MnRuCoSn (space group F$\bar{4}$3m, No. 216) by N12 → N(E) within ~0.2 eV of E$_{F}$ 0.712 states/eV per atom, avg. Fermi velocity v$_{F}$ 1.624 10⁵ m/s, DOS spin polarization near E$_{F}$ 82.48 %, largest local magnetic moment (spin contribution) 3.012 μ_B
ZrGeO$_{4}$ (space group C2/c, No. 15), $\mathrm{Cu_{Zr}}$ center, on 1 of 4 sublattice sites by r2SCAN meta-GGA → length of lattice vector a 6.898 Å, length of lattice vector b 10.71 Å, lattice parameter c 4.797 Å, average nearest-neighbor distance at the 8-coordinate dopant site 2.249 Å, volumetric strain based on volume per atom -0.264 %
Mg2Zn5S7 (space group R3m), Ag substituting for Mg (site 2 of 2), 1 in 6 by DFT (PBEsol) → substitution energy E$_{sub}$ 3.61 eV
ZrS$_{2}$ (space group Fd$\bar{3}$m, No. 227), (001) surface, 12.9 Å slab by r2SCAN+SOC → EA 5.25 eV
LiBaBiI$_{3}$Cl$_{3}$ (space group P1, No. 1) by r2SCAN meta-GGA (remark: doubtful: the cell and its end members may not have kept one structure) → mixing enthalpy with respect to P312 LiBaBiCl$_{6}$ and P312 LiBaBiI$_{6}$ -7.096 meV atom⁻¹
Hf4ZrS4Se6, Sb substituting for Se (site 4 of 6) in a sheet, 16.7% Sb by DFT (PBEsol) (remark: doubtful) → cell spin magnetic moment 0.285 μ_B, largest local magnetic moment (spin contribution) 0.111 μ_B
BaSrPdAg3Ga4 (space group I212121) by r2SCAN meta-GGA → N(E) within ~0.4 eV of E$_{F}$ 0.506 states/eV per atom
Pb$_{2}$SnSeTe$_{2}$ (space group P1, No. 1), neutral $\mathrm{Sn_{Te}}$ center (site 1 of 4), periodic cell with 24 atoms by DFT (PBEsol) → average nearest-neighbor outward relaxation at the defect site -0.098 Å, largest host-atom relaxation distance 0.203 Å
RuCuAl$_{3}$ (space group I4mm, No. 107), (110) surface, 8.8 Å slab by r2SCAN meta-GGA (remark: doubtful) → N(E) within ~0.2 eV of E$_{F}$ 0.345 states/eV per atom
In$_{2}$CuAu$_{3}$Sn$_{3}$ (space group P3m1, No. 156) by r2SCAN meta-GGA → average volume per atom 22.9 A^3/atom
MoCu$_{2}$Ru$_{2}$Ni$_{3}$ (space group Pmm2, No. 25) by AM05 → average volume per atom 12.1 A^3/atom
Mn$_{3}$Fe$_{2}$Ge$_{3}$ (space group Fmmm, No. 69) by rVV10 → K$_{0}$ 190 GPa
SnO2 (space group Pnma) by HSE06 hybrid DFT → formation energy -1.58 eV atom⁻¹ [measured: SnO2 (rutile, P42/mnm): formation enthalpy = -138.8 kcal/mol]
YCo2Zn (space group R3m), neutral Zn-on-Co antisite (site 1 of 2), 32-atom cell by r2SCAN meta-GGA → N(E) within ~0.4 eV of E$_{F}$ 0.514 states/eV per atom, DOS spin polarization near E$_{F}$ -0.12 %, cell spin magnetic moment 20.66 μ_B, largest local magnetic moment (spin contribution) 1.764 μ_B
LiPF$_{6}$ (space group Fm$\bar{3}$m, No. 225), (110) surface, 12.9 Å slab by r2SCAN+D4 → surface energy γ 0.29 J m-2
Ba$_{2}$P$_{7}$Br (space group P2$_{1}$/m, No. 11), $\mathrm{Se_{Br}}$ center, on 1 of 4 sublattice sites by r2SCAN meta-GGA → length of lattice vector a 6.422 Å, length of lattice vector b 6.720 Å, lattice parameter c 12.13 Å, average nearest-neighbor distance at the 14-coordinate dopant site 3.701 Å, volumetric strain based on volume per atom -0.953 %